{"formula": "Mn5Co8Ge3", "sg": "Cmmm", "xc": "r2SCAN meta-GGA", "volumetric mass density [g cm⁻³]": 8.71, "cohesive energy E_c [eV per atom]": 4.34, "DOS at E_F [per eV per atom]": 0.36}
{"formula": "YCuAl intermetallic", "sg": "#189", "xc": "r2SCAN meta-GGA", "volumetric mass density [g cm⁻³]": 5.22, "energy above the lowest-energy combination of other phases [meV atom⁻¹]": -64, "cohesive energy E_c [eV per atom]": 4.35, "DOS at E_F [per eV per atom]": 0.60}
{"formula": "cesium cobalt oxide Cs2CoO3", "sg": "#12", "xc": "r2SCAN meta-GGA", "volumetric mass density [g cm⁻³]": 4.72, "energy above the lowest-energy combination of other phases [meV atom⁻¹]": 33, "cohesive energy E_c [eV per atom]": 3.87}
{"formula": "cesium gold tin sulfide Cs2Au2SnS4", "sg": "#70", "xc": "DFT (PBE)", "volumetric mass density [g cm⁻³]": 5.02, "energy above the lowest-energy combination of other phases [meV atom⁻¹]": -22, "cohesive energy E_c [eV per atom]": 3.28}
{"formula": "zirconium palladium beryllium antimonide Zr3Pd3BeSb2", "sg": "#156", "xc": "r2SCAN meta-GGA", "volumetric mass density [g cm⁻³]": 7.63, "energy above the lowest-energy combination of other phases [meV atom⁻¹]": 127, "cohesive energy E_c [eV per atom]": 4.90, "DOS at E_F [per eV per atom]": 0.30}
{"formula": "lithium osmium oxide Li3OsO4", "sg": "#14", "xc": "r2SCAN meta-GGA", "volumetric mass density [g cm⁻³]": 6.60, "energy above the lowest-energy combination of other phases [meV atom⁻¹]": 51, "cohesive energy E_c [eV per atom]": 4.77}
{"formula": "Y4PdGa12", "sg": "Im-3m", "xc": "r2SCAN meta-GGA", "volumetric mass density [g cm⁻³]": 6.83, "energy above the lowest-energy combination of other phases [meV atom⁻¹]": -2, "cohesive energy E_c [eV per atom]": 3.86, "DOS at E_F [per eV per atom]": 0.19}
{"formula": "LiAlAsCl7", "sg": "P63mc", "xc": "r²SCAN+D4", "volumetric mass density [g cm⁻³]": 2.12}
{"formula": "LuCN2Cl", "sg": "#66", "xc": "DFT (PBE)", "volumetric mass density [g cm⁻³]": 5.13, "cohesive energy E_c [eV per atom]": 5.89}
{"formula": "vanadium oxide VO2", "sg": "#8", "expt.": "VO2 (P21/c): density = 4.65 g/cm³ (specific gravity)", "xc": "r²SCAN+U", "volumetric mass density [g cm⁻³]": 4.70, "energy above the lowest-energy combination of other phases [meV atom⁻¹]": 50}
{"formula": "manganese aluminum silicide Mn2Al3Si", "sg": "#5", "xc": "DFT (PBE)", "volumetric mass density [g cm⁻³]": 4.73, "energy above the lowest-energy combination of other phases [meV atom⁻¹]": 58, "cohesive energy E_c [eV per atom]": 4.04, "DOS at E_F [per eV per atom]": 0.65}
{"formula": "rhodium sulfide Rh2S3", "sg": "#167", "expt.": "Rh2S3 (Pbcn): cohesive energy = 4.61 eV per atom; Rh2S3 (orthorhombic, Pbcn): density = 6.4 g/cm³", "xc": "r2SCAN meta-GGA", "volumetric mass density [g cm⁻³]": 6.14, "energy above the lowest-energy combination of other phases [meV atom⁻¹]": -23, "cohesive energy E_c [eV per atom]": 4.58}
{"formula": "zirconium nitride Zr3N4", "sg": "#12", "expt.": "Zr3N4 (phase not stated): density = 5.9 g/cm³", "xc": "DFT (PBE)", "volumetric mass density [g cm⁻³]": 5.08, "energy above the lowest-energy combination of other phases [meV atom⁻¹]": 37, "cohesive energy E_c [eV per atom]": 7.17}
{"formula": "BiLuO2Cl2", "sg": "#51", "xc": "r²SCAN+rVV10", "volumetric mass density [g cm⁻³]": 7.81, "cohesive energy E_c [eV per atom]": 5.01}
{"formula": "NiCl2", "sg": "I212121", "expt.": "NiCl2 (R-3m): density = 3.55 g/cm³, cohesive energy = 3.37 eV per atom (heats of formation)", "xc": "DFT (PBE)", "volumetric mass density [g cm⁻³]": 2.57, "energy above the lowest-energy combination of other phases [meV atom⁻¹]": 131, "cohesive energy E_c [eV per atom]": 3.08}
{"formula": "Ge2As2Te5", "sg": "#164", "expt.": "density = 6.3 g/cm³ (trigonal, X-ray density)", "xc": "r²SCAN+D4", "volumetric mass density [g cm⁻³]": 6.06, "energy above the lowest-energy combination of other phases [meV atom⁻¹]": 18, "DOS at E_F [per eV per atom]": 0.06}
{"formula": "erbium iridium silicide Er2Ir3Si5", "sg": "#72", "xc": "DFT (PBE)", "volumetric mass density [g cm⁻³]": 10.55, "energy above the lowest-energy combination of other phases [meV atom⁻¹]": -43, "DOS at E_F [per eV per atom]": 0.36}
{"formula": "strontium tantalum vanadium oxide Sr2TaVO6", "sg": "#5", "xc": "r²SCAN+U", "volumetric mass density [g cm⁻³]": 6.66, "energy above the lowest-energy combination of other phases [meV atom⁻¹]": 17}
{"formula": "PSI3", "sg": "#62", "xc": "r²SCAN+D4", "volumetric mass density [g cm⁻³]": 3.75, "energy above the lowest-energy combination of other phases [meV atom⁻¹]": 20}
{"formula": "calcium silver iodide CaAgI3", "sg": "#12", "xc": "r²SCAN+rVV10", "volumetric mass density [g cm⁻³]": 4.71, "energy above the lowest-energy combination of other phases [meV atom⁻¹]": 24, "cohesive energy E_c [eV per atom]": 3.14}
{"formula": "TaFeRuAl intermetallic", "sg": "#216", "xc": "r2SCAN meta-GGA", "volumetric mass density [g cm⁻³]": 11.09, "energy above the lowest-energy combination of other phases [meV atom⁻¹]": 31, "cohesive energy E_c [eV per atom]": 6.16}
{"formula": "BaZrWN4", "sg": "I-4", "xc": "r2SCAN meta-GGA", "volumetric mass density [g cm⁻³]": 5.46, "energy above the lowest-energy combination of other phases [meV atom⁻¹]": 78, "cohesive energy E_c [eV per atom]": 6.10}
{"formula": "V5N2H4", "sg": "I4/mmm", "xc": "DFT (PBE)", "volumetric mass density [g cm⁻³]": 5.50, "energy above the lowest-energy combination of other phases [meV atom⁻¹]": 62, "cohesive energy E_c [eV per atom]": 4.76, "DOS at E_F [per eV per atom]": 0.65}
{"formula": "KSbSe2", "sg": "C2/c", "xc": "r2SCAN meta-GGA", "volumetric mass density [g cm⁻³]": 3.95, "energy above the lowest-energy combination of other phases [meV atom⁻¹]": -22, "cohesive energy E_c [eV per atom]": 2.94}